DD-PBE0 on HSE06 geometries run on 4H-SiC, Sc_{Si}–Cᵢ center, 4H polytype, charge -2, spin 1/2, on the quasi-cubic site of Si, about Cs symmetry, nucleus: C with 4 Si at 1.86 to 1.94 Å, 2.69 Å from the atom with the most spin, mean of 2 alike finished: ¹³C isotropic hyperfine parameter a_iso = 37.6 MHz, dipolar part of the ¹³C hyperfine interaction, (A∥ − A_iso)/2 = 2.83 MHz, spin density integrated over the atom's Voronoi cell = 0.033 electrons
PBEsol on HSE06 geometries run on C [Fd3̄m, cubic], Mg_{C}–S_{C} center, charge +1, spin 1/2, about C3v symmetry, nucleus: C with 4 C at 1.47 to 1.57 Å, 1.47 Å from the atom with the most spin, mean of 6 alike finished: ¹³C isotropic hyperfine parameter a_iso = -5.08 MHz, dipolar part of the ¹³C hyperfine interaction, (A∥ − A_iso)/2 = 0.58 MHz, spin density integrated over the atom's Voronoi cell = 0.002 electrons